Simulation summary

amorphous multicomponent oxide with In, Ga and Zn cations in a mole ratio of 2:1:2, O atom (of a hydroxyl; neighbours Zn at 2.06 Å (which has 4 O), In at 2.17 Å (6 O), In at 2.36 Å (4 O); H at 0.993 Å; 0.99 Å from the defect) at interstitial H (charge -1; as a hydroxyl; nearest metals In at 2.6 Å, Zn at 2.6 Å, Zn at 2.6 Å, In at 2.7 Å and In at 2.8 Å) / HSE06 on r2SCAN geometries (remark: such values missed their lab check; a learned potential made the glass; it may ionize in a larger cell; metals trap two of the electrons, and in HSE06 such forms are almost never as stable as charge +1) / quadrupole coupling C_Q of ¹⁷O -4.63 MHz / field-gradient asymmetry η 0.70
amorphous Ga-Zn oxide (Ga:Zn = 1:1), O atom (bonded to 1 Ga and 3 Zn; 3.60 Å from the defect) at an O vacancy holding two H (charge +2; as one H on metal and a hydroxyl; the missing O was bonded to 2 Ga and 1 Zn; nearest metals Zn at 1.7 Å, Ga at 1.8 Å, Ga at 3.0 Å, Ga at 3.1 Å and Ga at 3.6 Å) / HSE06 on r2SCAN geometries (remark: such values missed their lab check; a learned potential made the glass; includes a lasting rearrangement of the glass) / quadrupole coupling C_Q of ¹⁷O -3.51 MHz
amorphous In2O3, O atom (bonded to 3 In at 2.00 to 2.22 Å), defect-free, quenched sample 7 / r2SCAN with semicore states (remark: such values missed their lab check; a learned potential made the glass; the sign means little, as η is near 1) / quadrupole coupling C_Q of ¹⁷O 5.05 MHz
amorphous gallium zinc oxide with an atomic Ga:Zn ratio of 1:2, O atom (bonded to 1 Ga and 3 Zn; 3.88 Å from the defect) at an O vacancy holding two H (charge +2; as one H on metal and a hydroxyl; the missing O was bonded to 2 Ga and 1 Zn; nearest metals Ga at 1.9 Å, Ga at 1.9 Å, Ga at 2.9 Å, Zn at 3.0 Å and Zn at 3.3 Å) / LAK on r2SCAN geometries (remark: such values missed their lab check; a learned potential made the glass) / quadrupole coupling C_Q of ¹⁷O 2.04 MHz